DFT results

formula & space group & case & method & result \\
\hline
W4NbC5 (tungsten niobium carbide) & I4/mmm & - & PET-OMat-S (machine-learned potential) & min. optical phonon freq. at Γ (imag. as negative) 38.91 cm⁻¹ \\
ordered Sn0.375Si0.625 & R3m & - & GFN1-xTB (tight binding) & min. optical phonon freq. at Γ (imag. as negative) 30.99 cm⁻¹ \\
Sn4TaGe3 & P3m1 & - & SevenNet-l3i5 (machine-learned potential) & min. optical phonon freq. at Γ (imag. as negative) 10.42 cm⁻¹ \\
CdMg2N2 (cadmium magnesium nitride) & P-3m1 & - & DFT (PBE) & min. optical phonon freq. at Γ (imag. as negative) 89.53 cm⁻¹ \\
CdZnO2 & P3m1 & at 10 GPa & PET-OMat-S+D3(BJ) (machine-learned potential) & min. optical phonon freq. at Γ (imag. as negative) 44.85 cm⁻¹ \\
HfSe2 (hafnium diselenide) & - & two-dimensional structure, biaxially strained in plane by +1.6% & DFT (r2SCAN) & min. optical phonon freq. at Γ (imag. as negative) 102.3 cm⁻¹ \\
double perovskite NbScBa2O6 & - & (001) in-plane biaxial strain of -1.6% & DFT (PBEsol) & min. optical phonon freq. at Γ (imag. as negative) 37.68 cm⁻¹; relative permittivity εr (electronic contribution, averaged over directions) 5.256; mean long-wavelength refractive index 2.293; birefringence Δn (ne − no) -0.016 \\
ordered Sn0.5Ge0.5O2 & Cmmm & uniaxial [100] strain of +1.5%, laterally clamped & AM05 & min. optical phonon freq. at Γ (imag. as negative) 72.08 cm⁻¹ \\
Ti3CN2 & P-3m1 & +1.5% biaxial strain in the (0001) plane, other dimensions held & GFN1-xTB (tight binding) & min. optical phonon freq. at Γ (imag. as negative) 112.9 cm⁻¹ \\
MgZnO2 & R3m & -1.5% biaxial strain in the (10-10) plane & DFT (PBEsol) & min. optical phonon freq. at Γ (imag. as negative) 111.0 cm⁻¹ \\
ordered Ga0.625Al0.375Te & P3m1 & - & PET-OMat-S+D3(BJ) (machine-learned potential) & min. optical phonon freq. at Γ (imag. as negative) 11.37 cm⁻¹ \\
Na2HCl & R-3m & - & PET-OMat-S+D3(BJ) (machine-learned potential) & min. optical phonon freq. at Γ (imag. as negative) 139.8 cm⁻¹ \\
InGaZnO4 (IGZO) & R3m & (0001) in-plane biaxial strain of +2.4% & DFT (PBEsol) & min. optical phonon freq. at Γ (imag. as negative) 88.38 cm⁻¹ \\
CoSO4 & Cmcm & - & PET-OMat-S (machine-learned potential) & min. optical phonon freq. at Γ (imag. as negative) 120.8 cm⁻¹ \\
In2SeS & - & sheet & DFT-LDA & min. optical phonon freq. at Γ (imag. as negative) 40.56 cm⁻¹ \\
ScSbSTe2 & - & two-dimensional structure & SevenNet-l3i5+D3(BJ) (machine-learned potential) & min. optical phonon freq. at Γ (imag. as negative) 46.05 cm⁻¹ \\